Calculated properties

[DFT-PBEsol] CaYPt2 [Amm2]: electronic DOS in a window of about ±0.2 eV centered on the Fermi energy = 0.443 states/eV per atom, average electron speed at the Fermi level = 5.161 10⁵ m/s, G_VRH = 33.00 GPa, isotropic Young's modulus in the Voigt–Reuss–Hill (VRH) scheme = 88.17 GPa, isotropic Poisson ratio (VRH) = 0.336, polycrystalline P-wave velocity = 3.673 km/s